Formula, System, Functional, Remark, ¹⁷O a_iso [MHz], Principal value of A(¹⁷O) with the smallest magnitude [MHz], Principal ¹⁷O hyperfine coupling constant of intermediate magnitude [MHz], Largest-magnitude principal value of the ¹⁷O hyperfine tensor [MHz]
amorphous InGaZnO4 generated with a cooling rate of 270 K/ps, "O atom (neighbours Ga at 1.82 Å (which has 4 O), Zn at 1.92 Å (4 O), In at 2.06 Å (6 O); 2.37 Å from the defect) at interstitial H (charge 0; as H on metal; nearest metals Zn at 1.7 Å, Ga at 2.4 Å, Zn at 2.5 Å, Ga at 2.8 Å and In at 3.0 Å)", LAK on r2SCAN geometries, a learned potential made the glass; the structure isn't a minimum in HSE06; this form is never the stable one in HSE06, -40.2, -13.3, -13.6, -93.6
amorphous Ga-Zn mixed oxide with a molar Ga-to-Zn ratio of 1:5, "O atom (neighbours Zn at 1.95 Å (which has 4 O), Zn at 2.00 Å (4 O), Zn at 2.02 Å (4 O), Zn at 2.11 Å (3 O); 2.23 Å from the defect) at an O vacancy (charge +1; the missing O was bonded to 4 Zn; nearest metals Zn at 1.8 Å, Zn at 2.1 Å, Zn at 2.3 Å, Zn at 2.5 Å and Zn at 3.4 Å)", r²SCAN, not checked against measurements; a learned potential made the glass; this form is never the stable one in HSE06, -65.6, -58.2, -58.4, -80.1
amorphous Ga-Zn mixed oxide with a molar Ga-to-Zn ratio of 2:1, "O atom (neighbours Ga at 1.86 Å (which has 5 O), Zn at 1.90 Å (4 O), Zn at 1.92 Å (3 O); 5.41 Å from the defect) at an O vacancy holding one H (charge 0; as H on metal; the missing O was bonded to 2 Ga and 1 Zn; nearest metals Zn at 1.8 Å, Ga at 1.8 Å, Ga at 2.4 Å, Ga at 3.0 Å and Ga at 3.3 Å)", HSE06 on r2SCAN geometries, not checked against measurements; a learned potential made the glass; this form is never the stable one in HSE06, -63.6, -54.7, -55.1, -81.2
amorphous In-Ga mixed oxide with a molar In-to-Ga ratio of 2:1, "O atom (neighbours In at 2.06 Å (which has 5 O), In at 2.20 Å (6 O), In at 2.27 Å (6 O); 3.36 Å from the defect) at an O vacancy (charge +1; the missing O was bonded to 4 In; nearest metals In at 2.1 Å, In at 2.1 Å, In at 2.4 Å, In at 2.4 Å and Ga at 3.8 Å)", LAK on r2SCAN geometries, not checked against measurements; a learned potential made the glass; it may ionize in a larger cell, -38.0, -27.8, -28.0, -58.2
a-In–Ga–Zn–O with cation ratio In:Ga:Zn = 5:1:6, "O atom (neighbours Ga at 1.84 Å (which has 3 O), Zn at 2.07 Å (5 O), In at 2.21 Å (5 O), In at 2.56 Å (5 O); 2.49 Å from the defect) at an O vacancy holding one H (charge 0; as H on metal; the missing O was bonded to 3 In and 1 Ga; nearest metals In at 2.2 Å, Ga at 2.5 Å, In at 2.7 Å, In at 2.9 Å and Zn at 3.4 Å)", LAK on r2SCAN geometries, not checked against measurements; a learned potential made the glass; it may ionize in a larger cell; this form is never the stable one in HSE06, -46.3, -35.5, -35.6, -67.6
a-In–Ga–Zn–O with cation ratio In:Ga:Zn = 3:1:1, "O atom (neighbours Ga at 1.88 Å (which has 4 O), In at 2.15 Å (3 O), In at 2.24 Å (5 O), In at 2.52 Å (6 O); 3.09 Å from the defect) at an O vacancy (charge +1; the missing O was bonded to 2 In and 1 Zn; nearest metals In at 1.5 Å, In at 2.5 Å, Zn at 2.7 Å, Ga at 3.2 Å and In at 3.5 Å)", HSE06 on r2SCAN geometries, not checked against measurements; a learned potential made the glass; this form is never the stable one in HSE06, -50.7, -38.9, -39.1, -74.2
a-In–Ga–Zn–O with cation ratio In:Ga:Zn = 1:3:6, "O atom (neighbours Zn at 1.90 Å (which has 2 O), Zn at 2.08 Å (4 O), Zn at 2.12 Å (4 O), Zn at 2.18 Å (4 O), Zn at 2.23 Å (5 O); 3.05 Å from the defect) at an O vacancy (charge +1; the missing O was bonded to 1 Ga and 3 Zn; nearest metals Zn at 1.7 Å, Zn at 2.0 Å, Zn at 2.6 Å, Ga at 2.7 Å and Ga at 3.4 Å)", HSE06 on r2SCAN geometries, not checked against measurements; a learned potential made the glass; this form is never the stable one in HSE06, -47.5, -36.3, -37.4, -68.7
amorphous In-Zn oxide (In:Zn = 1:2), "O atom (neighbours Zn at 2.05 Å (which has 4 O), In at 2.14 Å (3 O), In at 2.20 Å (6 O), In at 2.36 Å (6 O); 4.83 Å from the defect) at an O vacancy holding one H (charge 0; as H on metal; the missing O was bonded to 4 Zn; nearest metals Zn at 1.7 Å, Zn at 1.8 Å, Zn at 2.3 Å, Zn at 3.2 Å and Zn at 3.4 Å)", LAK on r2SCAN geometries, not checked against measurements; a learned potential made the glass; this form is never the stable one in HSE06, -45.3, -31.2, -31.7, -72.9
a-In–Ga–Zn–O with cation ratio In:Ga:Zn = 4:1:1, "O atom (neighbours Zn at 1.94 Å (which has 4 O), Zn at 1.95 Å (4 O), In at 2.10 Å (5 O), In at 2.38 Å (6 O); 2.38 Å from the defect) at interstitial H (charge 0; as H on metal; nearest metals Zn at 2.0 Å, In at 2.2 Å, Zn at 2.6 Å, In at 2.8 Å and In at 3.1 Å)", LAK on r2SCAN geometries, a learned potential made the glass; the structure isn't a minimum in HSE06; this form is never the stable one in HSE06, -23.0, -3.9, -4.0, -61.2
a-In–Ga–Zn–O with cation ratio In:Ga:Zn = 1:3:2, "O atom (neighbours Ga at 1.87 Å (which has 4 O), Zn at 1.99 Å (5 O), In at 2.13 Å (4 O); 5.29 Å from the defect) at an O vacancy (charge +1; the missing O was bonded to 2 Ga and 1 Zn; nearest metals Zn at 2.0 Å, Ga at 2.3 Å, Ga at 2.4 Å, Ga at 3.0 Å and In at 3.4 Å)", LAK on r2SCAN geometries, not checked against measurements; a learned potential made the glass; this form is never the stable one in HSE06, -101, -84.0, -84.0, -135
amorphous In-Ga oxide (In:Ga = 1:1), "O atom (neighbours In at 2.05 Å (which has 6 O), In at 2.05 Å (4 O), In at 2.14 Å (7 O), Ga at 2.25 Å (5 O); 3.05 Å from the defect) at an O vacancy (charge +1; the missing O was bonded to 3 In; nearest metals In at 2.0 Å, In at 2.0 Å, In at 2.4 Å, Ga at 3.2 Å and In at 3.5 Å)", r²SCAN, not checked against measurements; a learned potential made the glass; this form is never the stable one in HSE06, -57.3, -47.5, -47.7, -76.8
amorphous In-Ga oxide (In:Ga = 1:2), "O atom (neighbours Ga at 1.98 Å (which has 5 O), Ga at 2.03 Å (4 O), In at 2.23 Å (7 O), In at 2.27 Å (5 O); 2.59 Å from the defect) at an O vacancy (charge +1; the missing O was bonded to 3 Ga; nearest metals Ga at 1.8 Å, Ga at 2.0 Å, Ga at 2.2 Å, In at 3.3 Å and Ga at 3.4 Å)", r²SCAN, not checked against measurements; a learned potential made the glass; this form is never the stable one in HSE06, -59.7, -45.6, -45.8, -87.8
a-In–Ga–Zn–O with cation ratio In:Ga:Zn = 1:1:2, "O atom (neighbours Zn at 1.98 Å (which has 5 O), Zn at 2.03 Å (3 O), Ga at 2.05 Å (5 O), In at 2.09 Å (4 O); 2.38 Å from the defect) at an O vacancy holding one H (charge 0; as H on metal; the missing O was bonded to 1 In and 2 Zn; nearest metals In at 1.6 Å, Zn at 2.2 Å, Zn at 2.4 Å, Zn at 3.1 Å and Ga at 3.4 Å)", LAK on r2SCAN geometries, not checked against measurements; a learned potential made the glass; it may ionize in a larger cell; this form is never the stable one in HSE06, -49.6, -34.8, -35.2, -78.8
amorphous Ga-Zn mixed oxide with a molar Ga-to-Zn ratio of 5:1, "O atom (neighbours Ga at 1.88 Å (which has 4 O), Ga at 1.88 Å (4 O), Ga at 1.92 Å (3 O); 2.96 Å from the defect) at an O vacancy holding one H (charge 0; as H on metal; the missing O was bonded to 2 Ga and 1 Zn; nearest metals Ga at 1.6 Å, Ga at 1.8 Å, Zn at 2.2 Å, Ga at 2.9 Å and Ga at 3.1 Å)", LAK on r2SCAN geometries, not checked against measurements; a learned potential made the glass; it may ionize in a larger cell; this form is never the stable one in HSE06, -62.8, -51.5, -51.7, -85.3
amorphous Ga2O3, "O atom (neighbours Ga at 1.83 Å (which has 4 O), Ga at 1.87 Å (4 O), Ga at 1.90 Å (4 O); 2.7 Å from the defect) at interstitial H (charge 0; as a hydroxyl; nearest metals Ga at 2.1 Å, Ga at 2.5 Å, Ga at 2.6 Å, Ga at 3.0 Å and Ga at 3.0 Å)", r²SCAN, not checked against measurements; a learned potential made the glass; it may ionize in a larger cell; this form is never the stable one in HSE06, -106, -97.0, -97.0, -124
a-In–Ga–Zn–O with cation ratio In:Ga:Zn = 2:1:3, "O atom (neighbours Zn at 2.03 Å (which has 4 O), Zn at 2.09 Å (4 O), In at 2.20 Å (4 O), In at 2.20 Å (6 O); 4.89 Å from the defect) at an O vacancy holding one H (charge 0; as H on metal; the missing O was bonded to 2 In and 1 Zn; nearest metals Zn at 1.8 Å, In at 2.1 Å, In at 2.3 Å, In at 3.4 Å and Zn at 3.4 Å)", LAK on r2SCAN geometries, not checked against measurements; a learned potential made the glass; it may ionize in a larger cell; this form is never the stable one in HSE06, -57.8, -47.6, -48.2, -77.6
a-In–Ga–Zn–O with cation ratio In:Ga:Zn = 1:1:4, "O atom (neighbours Ga at 1.83 Å (which has 4 O), Zn at 1.95 Å (4 O), Zn at 2.11 Å (5 O); 2.41 Å from the defect) with the most spin in its sphere at interstitial H (charge 0; as H on metal; nearest metals Zn at 1.7 Å, Zn at 1.8 Å, Ga at 3.1 Å, Ga at 3.2 Å and Zn at 3.7 Å)", r²SCAN, a learned potential made the glass; the structure isn't a minimum in HSE06; this form is never the stable one in HSE06, -37.0, -3.0, -3.0, -106
amorphous In-Zn mixed oxide with a molar In-to-Zn ratio of 1:1, "O atom (neighbours Zn at 1.93 Å (which has 3 O), Zn at 1.97 Å (4 O), Zn at 1.97 Å (4 O), In at 2.30 Å (6 O); 3.16 Å from the defect) at an O vacancy (charge +1; the missing O was bonded to 2 In and 3 Zn; nearest metals Zn at 1.9 Å, In at 2.2 Å, Zn at 2.4 Å, Zn at 2.6 Å and In at 2.6 Å)", r²SCAN, not checked against measurements; a learned potential made the glass; it may ionize in a larger cell; this form is never the stable one in HSE06, -33.6, -24.6, -24.8, -51.4
amorphous In-Ga mixed oxide with a molar In-to-Ga ratio of 1:5, "O atom (neighbours Ga at 1.88 Å (which has 4 O), Ga at 1.90 Å (4 O), Ga at 2.01 Å (4 O); 2.87 Å from the defect) at an O vacancy (charge +1; the missing O was bonded to 3 Ga; nearest metals Ga at 1.7 Å, Ga at 1.9 Å, Ga at 2.2 Å, Ga at 3.4 Å and Ga at 3.5 Å)", HSE06 on r2SCAN geometries, not checked against measurements; a learned potential made the glass; this form is never the stable one in HSE06, -94.0, -79.0, -79.0, -124
amorphous Ga-Zn oxide (Ga:Zn = 1:1), "O atom (neighbours Ga at 1.87 Å (which has 3 O), Ga at 1.90 Å (5 O), Zn at 1.99 Å (5 O), Zn at 2.44 Å (4 O); 2.66 Å from the defect) at an O vacancy (charge +1; the missing O was bonded to 1 Ga and 2 Zn; nearest metals Ga at 1.5 Å, Zn at 2.1 Å, Zn at 2.2 Å, Ga at 2.9 Å and Ga at 3.2 Å)", LAK on r2SCAN geometries, not checked against measurements; a learned potential made the glass; this form is never the stable one in HSE06, -82.0, -65.0, -66.0, -116
amorphous Ga-Zn mixed oxide with a molar Ga-to-Zn ratio of 1:2, "O atom (neighbours Ga at 1.85 Å (which has 4 O), Zn at 1.98 Å (4 O), Zn at 2.05 Å (3 O), Zn at 2.13 Å (3 O); 3.21 Å from the defect) at an O vacancy (charge +1; the missing O was bonded to 1 Ga and 3 Zn; nearest metals Zn at 2.0 Å, Zn at 2.1 Å, Zn at 2.3 Å, Zn at 3.0 Å and Ga at 3.0 Å)", LAK on r2SCAN geometries, not checked against measurements; a learned potential made the glass; this form is never the stable one in HSE06, -44.8, -33.9, -34.3, -66.3
a-In–Ga–Zn–O with cation ratio In:Ga:Zn = 2:1:2, "O atom (neighbours Ga at 2.00 Å (which has 5 O), Zn at 2.15 Å (5 O), In at 2.16 Å (4 O), In at 2.44 Å (6 O); 3.36 Å from the defect) at an O vacancy (charge +1; the missing O was bonded to 3 In and 1 Zn; nearest metals In at 2.0 Å, Zn at 2.1 Å, In at 2.2 Å, In at 2.6 Å and Zn at 3.6 Å)", HSE06 on r2SCAN geometries, not checked against measurements; a learned potential made the glass; this form is never the stable one in HSE06, -31.7, -23.0, -23.2, -49.0
a-In–Ga–Zn–O with cation ratio In:Ga:Zn = 2:3:1, "O atom (neighbours Ga at 1.90 Å (which has 5 O), Ga at 1.94 Å (5 O), Ga at 1.98 Å (5 O), Zn at 2.15 Å (5 O); 2.46 Å from the defect) at interstitial H (charge 0; as H on metal; nearest metals Zn at 1.8 Å, Ga at 2.6 Å, Ga at 2.7 Å, Ga at 2.9 Å and Zn at 3.1 Å)", HSE06 on r2SCAN geometries, a learned potential made the glass; this form is never the stable one in HSE06, -37.1, -23.0, -23.1, -65.2
a-In–Ga–Zn–O with cation ratio In:Ga:Zn = 1:2:1, "O atom (neighbours Ga at 1.80 Å (which has 3 O), Ga at 1.80 Å (4 O); 2.93 Å from the defect) at an O vacancy (charge +1; the missing O was bonded to 3 Ga; nearest metals Ga at 1.8 Å, Ga at 1.8 Å, Ga at 2.4 Å, Ga at 3.3 Å and Zn at 3.4 Å)", LAK on r2SCAN geometries, not checked against measurements; a learned potential made the glass; this form is never the stable one in HSE06, -53.2, -33.4, -34.5, -91.7